Calculated properties

baddeleyite (zirconium dioxide), defect pair of Cl replacing O and Nb replacing Zr, charge -1, spin 1/2, on the O site with 3 Zr at a mean 2.09 Å, about C1 symmetry, nucleus: Zr with 7 O at 2.11 to 2.31 Å, 3.02 Å from the atom with the most spin; r2SCAN on HSE06 geometries (remark: hardly checked against measurements for such a metal; the isotropic part is numerically unsure by about 3 MHz; the isotropic part lacks core polarization; in a test radical the isotropic part was over 25% off the all-electron value); ⁹¹Zr isotropic hyperfine coupling constant -4.36 MHz
alpha-Al2O3 (space group R-3c), Cl on O's site next to Zr on Al's site, charge +1, spin 1/2, about C1 symmetry, nucleus: Zr with 5 O at 2.01 to 2.27 Å and 1 Cl at 2.39 Å, part of the defect and with the most spin; hybrid DFT (HSE06) (remark: hardly checked against measurements for such a metal; much of the isotropic part may be the PAW potential's error; the isotropic part is numerically unsure by about 3 MHz; the orbital term is left out, and may be large; the isotropic part lacks core polarization); ⁹¹Zr isotropic hyperfine coupling constant 120 MHz
ordered Hf0.5Zr0.5O2 (space group No. 7), defect pair of F replacing O and La replacing Zr, polar orthorhombic phase, Hf and Zr in alternate (001) planes, charge +1, spin 1/2, on the O site with 2 Hf and 1 Zr at a mean 2.11 Å, about C1 symmetry, nucleus: Zr with 7 O at 2.02 to 2.29 Å, 2.12 Å from the atom with the most spin; DD-PBE0 on HSE06 geometries (remark: a lower, rearranged state exists; the isotropic part is numerically unsure by about 3 MHz; the isotropic part lacks core polarization); ⁹¹Zr isotropic hyperfine coupling constant 14.9 MHz
wurtzite AlN (space group P63mc), Zn on Al's site next to Zr on Al's site, charge +1, spin 1/2, about Cs symmetry, nucleus: Zr with 5 N at 2.03 to 2.93 Å, part of the defect, 4.98 Å from the atom with the most spin; hybrid DFT (HSE06) (remark: the isotropic part is numerically unsure by about 3 MHz; the isotropic part lacks core polarization); ⁹¹Zr isotropic hyperfine coupling constant -9.67 MHz
ZrSiO4 (space group I41/amd), vacancy of Zr, charge -1, spin 1/2, about C1 symmetry, nucleus: Zr with 8 O at 2.11 to 2.29 Å, 4.22 Å from the atom with the most spin; r2SCAN on HSE06 geometries (remark: this charge is never the stable one; the state is in doubt; the isotropic part is numerically unsure by about 3 MHz; the isotropic part lacks core polarization; in a test radical the isotropic part was over 25% off the all-electron value); ⁹¹Zr isotropic hyperfine coupling constant 0.65 MHz
monoclinic hafnia, defect pair of F replacing O and Zr replacing Hf, charge 0, spin 1/2, on the O site with 3 Hf at a mean 2.08 Å, about C1 symmetry, nucleus: Zr with 6 O at 2.13 to 2.27 Å and 1 F at 2.22 Å, part of the defect and with the most spin; DD-PBE0 on HSE06 geometries (remark: hardly checked against measurements for such a metal; much of the isotropic part may be the PAW potential's error; the isotropic part is numerically unsure by about 3 MHz; the orbital term is left out, and may be large; the isotropic part lacks core polarization); ⁹¹Zr isotropic hyperfine coupling constant 118 MHz
cubic Y2O3 (space group Ia-3), Hf on Y's site next to Zr on Y's site, charge +1, spin 1/2, on the Y site with 6 O at a mean 2.28 Å and the Y site with 6 O at a mean 2.28 Å, about C1 symmetry, nucleus: Zr with 6 O at 2.11 to 2.26 Å, part of the defect and with the most spin; DD-PBE0 on HSE06 geometries (remark: hardly checked against measurements for such a metal; much of the isotropic part may be the PAW potential's error; the isotropic part is numerically unsure by about 3 MHz; the orbital term is left out, and may be large; the isotropic part lacks core polarization); ⁹¹Zr isotropic hyperfine coupling constant -33.1 MHz